amorphous InGaZnO4 of low density (5.24 g/cm³), O atom (bonded to 2 In, 1 Ga and 1 Zn at 1.87 to 2.18 Å), defect-free, quenched sample 4; HSE06 on r2SCAN geometries (remark: such values missed their lab check; a learned potential made the glass; the sign means little, as η is near 1); NQCC C_Q for ¹⁷O: 2.08 MHz